Q: What does r2SCAN+rVV10 give for PDMAT/bare Ta(110) (coverage 0.81 per nm², intact) (remark: partly dissociated, with a bond stretched by over 18%; at best metastable, as a reacted form is lower in r2SCAN+rVV10)?
A: The shortest C_ads–Ta_surf bond distance is 2.67 Å, the shortest N_ads–Ta_surf bond distance is 2.21 Å, the shortest H_ads–Ta_surf bond distance is 2.17 Å, the maximum change in Ta–N bond length upon adsorption is 0.488 Å, the maximum change in C–N bond length upon adsorption is 0.029 Å and the maximum change in C–H bond length upon adsorption is 0.023 Å.